Simulation summary

- FeNi5B6 [Amm2]: HISS density of states within about 0.4 eV of the Fermi level 0.173 states/eV per atom, spin polarisation near the Fermi level 7.14 %, largest spin moment on one atom 2.427 μB
- HfTiSe₂Te₂ [P3̄m1, #164]: optB86b-vdW density of states within about 0.4 eV of the Fermi level 0.505 states/eV per atom
- Ca₂ZnGa₇ [P4̄m2, #115], neutral antisite Ga on the Ca sublattice, periodic cell with 30 atoms: HSE06 density of states within about 0.4 eV of the Fermi level 0.215 states/eV per atom
- Sc₆BSe₅ [C2/m, #12], substitutional P on the Se site (site 3 of 3), substitution level 1/15: PBEsol density of states within about 0.4 eV of the Fermi level 0.388 states/eV per atom
- Co₂Al₅ [P6₃/mmc, #194], substitutional Au on the Al site (next to 6 Al and 6 Co), substitution level 1/20: HSE06 (remark: doubtful: the average over energy may be far from the value at the Fermi level itself, and can even change the other way) density of states within about 0.4 eV of the Fermi level 0.243 states/eV per atom
- Ti₂TaSn [P4/mmm, #123], neutral Ti monovacancy, periodic cell with 32 atoms: v2-sregTM density of states within about 0.4 eV of the Fermi level 0.897 states/eV per atom
- Mo₃B₂ [P4/mbm, #127], substitutional Pt on the Mo site (12-fold site), substitution level 1/18: PBEsol density of states within about 0.4 eV of the Fermi level 0.489 states/eV per atom
- CaY₂InN [P4/mmm, #123], substitutional Hf on the Ca site, 25% Hf doping: PBEsol density of states within about 0.4 eV of the Fermi level 0.328 states/eV per atom
- PtPbAsO₆ [P312, #149], neutral interstitial Li, periodic cell with 27 atoms: PBEsol density of states within about 0.4 eV of the Fermi level 0.298 states/eV per atom
- Pt₇Ge [Fm3̄m, #225]: PBEsol density of states within about 0.4 eV of the Fermi level 0.950 states/eV per atom
- AgCuNiSn [R3̄m, #166], neutral Ni monovacancy, periodic cell with 32 atoms: r²SCAN+rVV10 density of states within about 0.4 eV of the Fermi level 0.388 states/eV per atom
- Sr₃IrN₃ [P6₃/m, #176], substitutional C on the N site, substitution level 1/12: PBEsol density of states within about 0.4 eV of the Fermi level 0.591 states/eV per atom
- Hf3Si2 [P4/mbm], Au substituting for Hf (4-fold site), 1 in 24: HSE06 density of states within about 0.4 eV of the Fermi level 0.458 states/eV per atom
- Hf2NbTe6, neutral Te vacancy (next to 3 Hf) in a sheet, 27-atom cell: v2-sregTM density of states within about 0.4 eV of the Fermi level 0.410 states/eV per atom
- Au₅Ag [P4/mmm, #123], substitutional Mg on the Ag site, substitution level 1/4: r²SCAN+rVV10 density of states within about 0.4 eV of the Fermi level 0.277 states/eV per atom
- tantalum disulfide [R3̄m, #166], substitutional In on the Ta site, substitution level 1/8: r²SCAN+D3(BJ) density of states within about 0.4 eV of the Fermi level 0.394 states/eV per atom
- Fe₂Co₃PtNi₂ [Cmmm, #65]: r²SCAN density of states within about 0.4 eV of the Fermi level 0.635 states/eV per atom, spin polarisation near the Fermi level -56.48 %, shear modulus (Hill average) 84.88 GPa, Young's modulus (Hill average) 223.7 GPa, largest spin moment on one atom 3.120 μB, Poisson's ratio (Hill average) 0.318
- IrWO5 [Amm2], Cl substituting for O (next to 2 Ir and 1 W), 1 in 20: r²SCAN-L density of states within about 0.4 eV of the Fermi level 0.340 states/eV per atom
- IrPd₇ [Fm3̄m, #225], neutral Ir monovacancy, periodic cell with 32 atoms: r²SCAN density of states within about 0.4 eV of the Fermi level 1.635 states/eV per atom
- Ge5Si2C9 [Pm]: optB88-vdW density of states within about 0.4 eV of the Fermi level 0.171 states/eV per atom
- MoSi7C8 [P3m1], In substituting for Si (site 4 of 7), 4.76% In: r²SCAN density of states within about 0.4 eV of the Fermi level 0.155 states/eV per atom
- Zr₃Pd₄ [R3̄, #148], substitutional In on the Pd site (site 2 of 3), substitution level 1/16: r²SCAN+rVV10 density of states within about 0.4 eV of the Fermi level 0.747 states/eV per atom
- RhPt₂B [Pmmn, #59]: r²SCAN+SOC density of states within about 0.4 eV of the Fermi level 0.640 states/eV per atom
- La₂AuZnSi₂ [P6̄m2, #187], substitutional K on the La site, substitution level 1/8: r²SCAN density of states within about 0.4 eV of the Fermi level 0.485 states/eV per atom
- PdAl₂ [Fm3̄m, #225]: r²SCAN+rVV10 (remark: doubtful) density of states within about 0.4 eV of the Fermi level 0.329 states/eV per atom
- V2MoAu [P4/mmm]: WC density of states within about 0.4 eV of the Fermi level 1.086 states/eV per atom
- TaPtSi [Pnma, #62]: r²SCAN density of states within about 0.4 eV of the Fermi level 0.484 states/eV per atom
- Pt₂Sn₃ [P6₃/mmc, #194]: mTASK density of states within about 0.4 eV of the Fermi level 0.283 states/eV per atom
- B2 RuAl [Pm-3m]: optB88-vdW density of states within about 0.4 eV of the Fermi level 0.757 states/eV per atom
- V₃Cr₅ [P4/mmm, #123], neutral Cr monovacancy (next to 9 Cr and 5 V), periodic cell with 32 atoms: HSE06 density of states within about 0.4 eV of the Fermi level 0.616 states/eV per atom
- Sr₃LaFe₄O₁₂ [Im3̄m, #229], neutral Sr monovacancy, periodic cell with 40 atoms: HSE06 density of states within about 0.4 eV of the Fermi level 0.077 states/eV per atom, largest spin moment on one atom 3.641 μB
- Cu3Au2Sn [C2]: PBEsol density of states within about 0.4 eV of the Fermi level 0.278 states/eV per atom